Computed values

A sheet of Mo4S6TeSe was studied in LDA (remark: doubtful), where its CBM depth below vacuum equals 4.55 eV.
The (001) surface of Ti3Sn in Cmcm (9.4 Å film) was studied in PBEsol, where its average DOS within approximately ±0.2 eV of the Fermi level equals 1.373 states/eV per atom.
Within PBEsol, a Fe_Mo center (site 2 of 3) in TiMo3C2Si2 in #156 (16.7% Fe) is found to have an average DOS within approximately ±0.4 eV of the Fermi level of 0.512 states/eV per atom.
A Ba_Y center in LaYAl2O6 in #155 (1 in 4) was studied in PBE, where its energy of substitution equals 4.20 eV.
the TaVO5 (010) surface in #11 (9.3 Å film) was studied in PET-MAD-S 1.6 (machine-learned potential), where its surface energy equals 0.74 J m⁻².
MgSiO3 in #12 was studied in LDA, where its direction-averaged hole mass m_h (harmonic mean) equals 2.720 m₀.
Within LDA, the ordered Ga0.2Al0.8P (100) surface in #44 (3.9 Å film) is found to have a CBM depth below vacuum of 3.98 eV.
rock-salt YP was studied in r2SCAN, where its modulus of rigidity (Hill average) equals 63.58 GPa, its modulus of elasticity (Hill average) equals 154.2 GPa, its C11 equals 206.0 GPa, its C12 equals 30.95 GPa, its C44 equals 51.22 GPa and its polycrystalline Poisson's ratio ν (Hill average) equals 0.212.
Within r2SCAN, Ga4Bi3Sb in #107 is found to have an average DOS within approximately ±0.4 eV of the Fermi level of 0.306 states/eV per atom.
the ordered SnS0.5Se0.5 (11-20) surface in #166 (8.3 Å film) was studied in PBEsol, where its mean nearest-neighbour (NN) spacing equals 2.668 Å, its distance between the top and bottom atomic planes of the slab equals 6.352 Å and its shortest interatomic distance d_min equals 2.631 Å.
VRuO4 in #14 was studied in LDA (remark: without LO-TO splitting), where its top zone-centre optical mode equals 646 cm-1.
Within PBE+D3(BJ), a neutral Se vacancy (site 1 of 4) in TiPtSe4 in P-3m1 (36-atom cell) is found to have an average DOS within approximately ±0.4 eV of the Fermi level of 0.384 states/eV per atom.
Within PBE, the Cd3Zn2Se4Te (010) surface in #8 (8.6 Å film) is found to have an ionization energy of 5.63 eV.
Within RPBE+D3, Li3PSe4 in #121 is found to have a conduction-band effective mass of 1.13 m₀.
the L11 NiCu (11-20) surface in #166 (4.9 Å film) was studied in PBEsol (remark: doubtful), where its average DOS within approximately ±0.2 eV of the Fermi level equals 1.381 states/eV per atom.
the NbBi (110) surface in #109 (5.5 Å film) was studied in WC, where its electron work function equals 4.38 eV.